Calculated properties

β-ZrF₄(100) with one added ZrF₄ unit, reaction Zr(THF)2* + 4 F* → ZrF4(THF)2(g) at the added Zr atom (originally bonded to 6 F), 1.54 nm² cell by RPBE//r²SCAN+rVV10 (remark: not checked against measurements; a state may be metastable) => etch product desorption energy -0.58 eV
interstitial H near the interface of amorphous SiO2 on monolayer MoS2, 0.4 Å into the monolayer MoS2 from interface 2, bonded to 1 O at charge +1, bonded to 1 S at charge -1, Fermi level at the VBM of monolayer MoS2, against H2 molecules by HISS (remark: one site in one model; not checked against measurements) => E^f (q = 0) 1.43 eV, E^f (q = -1) 3.31 eV
the reaction SiH2I2* → SiHI2* + H* on Si-terminated MnP-type RhSi(011) (axes b < a < c) precovered with 8.8 Cl per nm², 1.58 nm² cell by r²SCAN+rVV10//rev-vdW-DF2 (remark: not checked against measurements) => surface reaction energy ΔE, each adsorbate in its own cell -0.99 eV
Si₃N₄(0001) (β phase, NH₂: 6.0 nm⁻², NH: 6.0 nm⁻²), F atom (bonded to Cl; accepting an H bond from N; one of 3 alike) of intact adsorbed ClF3, coverage 0.67 per nm² by r²SCAN ΔSCF on r²SCAN+rVV10 geometries (remark: not checked against measurements; at best metastable, as a reacted form is lower) => F 1s initial-state CLS relative to the F bonded to Cl in the free ClF₃ molecule, mean of 3 such atoms -3.22 eV
wurtzite AlN (P63mc), Mn on Al's site, net spin 3 μB at charge +1 and 4 μB at charge 0 by HSE06 hybrid DFT (remark: such values missed their lab check) => structural relaxation energy of the q = +1 state from the atomic positions of the q = 0 state 0.73 eV, Huang–Rhys factor for lattice relaxation after the charge-state change 0 → +1, evaluated in charge state +1 9.4, effective mode energy in charge state +1, one-dimensional +1/0 configuration coordinate 70 meV, structural relaxation energy of the q = 0 state from the atomic positions of the q = +1 state 0.84 eV, Huang–Rhys factor for lattice relaxation after the charge-state change +1 → 0, evaluated in charge state 0 11, effective mode energy in charge state 0, one-dimensional +1/0 configuration coordinate 71 meV
N/H anion-codoped Pca21 HfO₂, N on 1.56% and H on 1.56% of the anion sublattice, stress-free, Hf32O62NH cell, uniform polarization reversal with oxygen crossing the cation planes, through Pbcm by DFT-LDA (remark: not checked against measurements) => polarization reversal barrier 156.3 meV per formula unit, reaction energy of polarization switching, E_final − E_initial, without dopant rearrangement 5.2 meV per formula unit, Ps = ΔP/2 along the c axis 67.0 μC cm⁻²
β-gallium(III) oxide, defect pair of Ga-site Hf and Ga-site Fe, in its lowest form at each charge by r2SCAN meta-GGA (remark: the supercell may bias an open shell's anisotropy; not checked against measurements) => lowest diagonal component of the elastic dipole tensor in its principal axes, for charge state +1 and a Fermi level at the valence band edge (positive if it swells the crystal) 9.6 eV, second-largest principal value of the elastic dipole tensor Pij at q = +1 with the Fermi level at the valence band edge (positive sign for expansion) 11.3 eV, highest principal component of the elastic dipole tensor, P_max (charge state +1, Fermi level at the valence band maximum, positive for expansion of the host) 11.8 eV
amorphous 1:2:1 indium-gallium-zinc oxide, O atom (bonded to 1 In, 2 Ga and 1 Zn; 3.21 Å from the defect) at interstitial H (charge -1; as a hydroxyl; nearest metals Ga at 2.4 Å, Zn at 2.6 Å, In at 3.0 Å, Ga at 3.1 Å and Ga at 3.5 Å) by r2SCAN meta-GGA (remark: such values missed their lab check; a learned potential made the glass; it may ionize in a larger cell; metals trap two of the electrons, and in HSE06 such forms are almost never as stable as charge +1) => C_Q(¹⁷O) 4.48 MHz, EFG asymmetry parameter η 0.47
tantalum nitride Ta₅N₆ (P6₃/mcm), O at an interstitial site, another low site, O next to 4 Ta and 6 N, 1.79 Å from the nearest ideal Ta site by r²SCAN+rVV10 on rescaled r²SCAN geometries (remark: not checked against measurements; the real crystal is probably full of vacancies, unlike this ideal one) => ΔE without ZPE vs. the lowest-energy r2SCAN site (O next to 3 Ta and 4 N) 0.04 eV
amorphous In-Ga-Zn oxide (In:Ga:Zn = 2:1:1), In atom (with a share of the trapped electrons; neighbours O at 2.11, 2.16, 2.27 and 2.48 Å; nearest metal In at 2.82 Å; 3.01 Å from the defect) at an O vacancy (charge 0; the missing O was bonded to 2 In, 1 Ga and 1 Zn; nearest metals Ga at 2.2 Å, Zn at 2.2 Å, In at 2.3 Å, In at 2.6 Å and In at 3.0 Å) by r2SCAN meta-GGA (remark: a learned potential made the glass; includes a lasting rearrangement of the glass) => number of s electrons gained within the atom's sphere on introducing the defect 0.16
surface reaction H₂O(ads) → OH(ads) + H(ads) on Al/Rh-terminated RhAl(110) initially covered with AlCl at 3.0 per nm², 1.01 nm² cell by r²SCAN+rVV10//rev-vdW-DF2 (remark: not checked against measurements; the search may have missed a lower arrangement of the layer) => surface reaction energy ΔE, each adsorbate in its own cell -0.60 eV
cubic diamond (carbon), defect pair of Ge on a lattice site and Be on a lattice site, in its lowest form at each charge by HSE06 hybrid DFT (remark: the pair may not be bound) => (-/2-) double acceptor level above the valence band 4.35 eV, pressure derivative of the (-1/-2) level position above the valence-band maximum 7 meV/GPa, d[EC − ε(-1/-2)]/dP -2 meV/GPa
the reactant complex of the gas-phase protolysis Cu(dmap)2 + HN(CH3)2 → Cu(N(CH3)2)(dmap) + Hdmap, doublet; Hdmap: 1-dimethylamino-2-propanol, dmap: 1-dimethylamino-2-propoxide by ωB97X-D3(BJ) => copper–oxygen distance for the bond that the reaction cleaves 1.91 angstrom, Mayer bond order for the copper–oxygen bond that undergoes cleavage in the reaction 1.03, hydrogen–nitrogen distance for the bond that the reaction cleaves 1.01 angstrom, Mayer bond order for the hydrogen–nitrogen bond that undergoes cleavage in the reaction 0.95, Cu-N internuclear distance for the bond formed in going from reactants to products 2.24 angstrom, Cu-N Mayer bond order (bond formed by the reaction) 0.24
H₃PO₄-mediated hydrolytic Ge–Ge scission of GeH₂(OH)-GeH₃, a cluster model for germanium, in water, 3 further explicit waters, etchant at 1 mol/L, direct path with no adduct by r²SCAN-D4/SMD//B3LYP-D4 (remark: this method missed its lab check; ωB97M-V's barriers for Ge and SiGe are far above those from measured etch rates) => overall free-energy barrier ΔG‡ (25 °C, largest climb from the reactants or any earlier minimum) 145.4 kJ mol⁻¹, log10 of the reaction rate per bond in 1/s from the Eyring equation at 25 °C with 1 M etchant -12.7
tetragonal STO (I4/mcm), Ti-site Mn, charge 0, spin 3/2, about C1 symmetry, nucleus: Mn with 6 O at 1.86 to 1.96 Å, part of the defect and with the most spin by DD-PBE0 on HSE06 geometries (remark: some of the distortion may be the host's own; its structure isn't quite that of the measured centre) => Voronoi atomic spin population ρ 2.810 electrons
alpha-quartz silica, Si-site Tc, charge 0, spin 1/2, about C2 symmetry, nucleus: O with 1 Si at 1.62 Å and 1 Tc at 1.85 Å, 1.85 Å from the atom with the most spin, mean of 2 alike by PBEsol on HSE06 geometries (remark: the ground state is unsure) => isotropic hyperfine parameter a for ¹⁷O 1.06 MHz, anisotropic part b of the ¹⁷O hyperfine interaction (A∥ = a_iso + 2b) -9.92 MHz, ¹⁷O quadrupolar coupling constant CQ -3.92 MHz, Voronoi atomic spin population ρ 0.062 electrons
reactant-side complex along the gas-phase abstraction path from Ti(CH₃)Cl₃ + CH₃ to Ti(CH₃)Cl₂ + CH₃Cl, doublet by r²SCAN-D4//ωB97X-D3(BJ) (remark: not checked against measurements) => enthalpy change from the free reactants at 298 K -7.4 kJ mol⁻¹
ferroelectric Pca2_1 HfO₂(001) film sandwiched between Mo(110) electrodes under short-circuit conditions, 8 cation planes thick, bcc Mo strained to fit the film, abrupt single-domain model, polarization counted from cubic fluorite, with 1/2 O added for each outermost cation at its top interface, polarized toward the top interface by PBEsol on r²SCAN+rVV10 geometries (remark: not checked against measurements) => through-thickness electric field in the film (positive along P, negative against it) -0.8 MV/cm
reaction of H₂PO₄⁻ with Si(OH)₂-O in the Si(OH)₂O(SiH₂O)₃ ring (cluster model of SiO₂) in aqueous solution, breaking the Si-O bond, 3 further explicit waters, etchant at 1 mol/L, associative path by ωB97M-V/C-PCM//B3LYP-D4 (remark: this method missed its lab check) => G(reactant complex) − G(separated reactants) at 25 °C 1.8 kJ mol⁻¹, ΔG‡(TS1) vs. separated reactants (Si–O formation, 25 °C) 39.9 kJ mol⁻¹, ΔG of the first intermediate (adduct) vs. separated reactants at 25 °C 33.0 kJ mol⁻¹, G_rel of the 2nd TS (H transfer, 25 °C, reference: reactants at infinite separation) 71.6 kJ mol⁻¹, Gibbs free energy change from the separated reactants to the second intermediate, an adduct, at 25 °C 67.3 kJ mol⁻¹, free energy of the product complex with respect to the isolated reactants at 25 °C 2.6 kJ mol⁻¹
non-crystalline Ga-Zn oxide of metal composition Ga:Zn = 2:1, O atom (bonded to 2 Ga and 1 Zn; 3.75 Å from the defect) at an O vacancy holding one H (charge +1; as H on metal; the missing O was bonded to 3 Ga; nearest metals Ga at 1.6 Å, Ga at 2.7 Å, Ga at 3.2 Å, Ga at 3.4 Å and Zn at 3.4 Å) by r2SCAN meta-GGA (remark: not checked against measurements; a learned potential made the glass; without the cell's charged background, about 0.2 eV higher per unit of positive charge; with the core hole its sign may differ) => initial-state O 1s binding energy relative to the average for oxygen in the defect-free film 0.09 eV, change in the atom's initial-state O 1s binding energy on introducing the defect 0.06 eV
Ti(CH₃)Cl₃* + H* → Ti(CH₃)Cl₂* + HCl* on the Si-terminated C49-TiSi₂(021) surface (lattice parameters a < c < b) by harmonic transition-state theory on optB88-vdW//rev-vdW-DF2 (remark: the same calculation in rev-vdW-DF2 missed its lab check on barriers; an adsorbed state has a lower form, perhaps behind a barrier; only an estimate, as no saddle converged) => log10 of the forward reaction rate per site in s⁻¹ at unit coverages and 200 °C 2.1, log10 of the forward reaction rate per site in s⁻¹ at unit coverages and 300 °C 4.0, log10 of the forward reaction rate per site in s⁻¹ at unit coverages and 400 °C 5.2
clean h-La₂O₃(0001) surface, Hf atom (bonded to 3 N and 5 C, and to O of the surface) of intact adsorbed HfCp(NMe2)3, coverage 0.83 per nm² by PBEsol ΔSCF on r²SCAN+rVV10 geometries (remark: not checked against measurements; a little less sure, as it converged slowly; less sure for a transition metal in a compound) => Hf 4f7/2 core-level shift relative to Hf bonded to 3 N and 5 C in gas-phase HfCp(NMe2)3 0.02 eV
Al₃Ir intermetallic (P6₃/mmc), freestanding 0.64 nm thick membrane with (112̄0) surface orientation, made, 3 atomic layers, 300 K, current along [1-100] by PBEsol on rescaled r²SCAN geometries (remark: not checked against measurements) => ballistic conductance per unit width 4.72 G₀/nm, Sharvin conductance per unit area 0.572 ×10¹⁵ S/m², ratio of ballistic conductance per cross-sectional area to that of the bulk 2.16, relative conductivity σ/σ_bulk (constant-τ approximation, same τ for both) 1.70
elementary step NH₃* → NH₂* + H* on NH-covered Rh(211) with 9.4 preadsorbed NH per nm², 1.07 nm² cell by rev-vdW-DF2 => stretched N-H bond length in the TS geometry (bond breaking) 1.91 angstrom, ν‡ (magnitude of the imaginary frequency, fixed slab) 196 1/cm, net Bader charge of the adsorbate at the transition state -0.24 e, zero-point energy correction to the forward activation energy -0.15 eV
unmodified NiAl (110) surface, ordered monolayer of the phosphonic acid C18H39O3P (R-PO(OH)2 → RPO3H* + ½ H2, R = octadecyl), 4.33 molecules per nm², 1 per cell by BEEF-vdW on rev-vdW-DF2 geometries (remark: not checked against measurements) => monolayer formation energy per molecule from the uncoated substrate and the vapor (negative values favorable) -3.28 eV, work function of the bare surface 4.93 eV
fragmentation of surface-bound Al(CH₃)₂Cl into Al(CH₃)Cl and CH₃ adsorbates on Al-terminated Al₃Ta(110) after preadsorption of 17.9 × 10¹⁴ Ta atoms/cm², 1.4 nm² cell by r²SCAN+rVV10//rev-vdW-DF2 (remark: the same calculation in rev-vdW-DF2 missed its lab check on clean surfaces' barriers; a bond is so stretched that an adsorbate may be little more than its pieces; an adsorbed state may be short-lived; it may split as it lands; no saddle, as the path falls straight to the products; further bonds break past the saddle) => E_max(proposed path) − E(adsorbed reactant) 0.03 eV
niobium nitride (P6̄m2), Pt impurity, rich limits set by the pure elements or spontaneous vacancies, ignoring other compounds by RPBE on r²SCAN geometries (remark: not checked against measurements) => equilibrium activation energy for diffusion by the interstitial mechanism, relative to its most stable site (Nb-rich limit) 8.59 eV, equilibrium activation energy for diffusion by the interstitial mechanism, relative to its most stable site (N-rich limit) 10.50 eV
non-crystalline Ga-Zn oxide of metal composition Ga:Zn = 5:1, Zn atom (bonded to 5 O; to 4 O without the defect; 2.50 Å from the defect) at interstitial H (charge -1; as a hydroxyl; nearest metals Ga at 2.2 Å, Zn at 2.5 Å, Ga at 2.5 Å, Ga at 2.7 Å and Ga at 3.1 Å) by r2SCAN meta-GGA (remark: not checked against measurements; a learned potential made the glass; metals trap two of the electrons; includes a lasting rearrangement of the glass; without the cell's charged background, about 0.2 eV higher per unit of positive charge; with the core hole its sign may differ) => initial-state Zn 1s binding energy relative to the average for zinc in the defect-free film -0.01 eV, change in the atom's initial-state Zn 1s binding energy on introducing the defect -0.16 eV
GeS₂ glass, one Xe atom, at one cell's bottleneck, in a ring of 12 Ge and 12 S atoms, centred 2.73 Å from the nearest atom of the undisturbed glass, closest contact Xe to S 3.35 Å, at the transition state by r²SCAN+rVV10 (remark: a learned potential made the glass; the top is approximate, as no saddle converged) => harmonic vibrational frequency of the guest's highest mode with the glass atoms frozen 90 1/cm, guest harm. vib. freq. (2nd highest, glass fixed) 50 1/cm
non-crystalline Ga-Zn oxide of metal composition Ga:Zn = 1:1, O atom (bonded to 2 Ga and 2 Zn; 3.11 Å from the defect) at interstitial H (charge -1; as H on metal; nearest metals Zn at 1.7 Å, Zn at 1.7 Å, Ga at 3.1 Å, Ga at 3.2 Å and Ga at 3.4 Å) by HSE06 on r²SCAN geometries (remark: such values missed their lab check; a learned potential made the glass; usually not the lowest form at this charge) => C_Q(¹⁷O) 3.60 MHz
Hf₂Si₂O₅N₂ glass, reaction Si-N + HBr → Si-Br + H-N of one molecule with one Si-N bond, at one 1.78 Å bond picked for a low product and as typical, with the attacked Si bonded to 3 O and 1 N, and the leaving N to 3 Si at angles of 116° and 120° to the bond, with the molecule beside it, before it reacts by r²SCAN+rVV10 (remark: a learned potential made the glass; other bonds change too) => interatomic distance from the attacked Si center to the leaving-group N 1.84 angstrom, Si(attacked)–Br(molecule) distance 2.75 angstrom, Br(molecule)–H(transferred) distance 1.45 angstrom, distance between the leaving N and the transferred H 2.11 angstrom
surface reaction in which Ir(cod)(Cp)* splits into Ir(cyclo[CCH₂CH₂CHCHCH₂CH₂CH])(Cp)* and H* on an Ir(100) slab, cod: 1,5-cyclooctadiene by harmonic transition-state theory on optB88-vdW//rev-vdW-DF2 (remark: the same calculation in rev-vdW-DF2 missed its lab check on barriers; an adsorbate's ring lies on the surface, and has nearly left its metal) => common logarithm of the rate constant of the back reaction in s⁻¹ per site, at 300 °C and unit coverages -19.5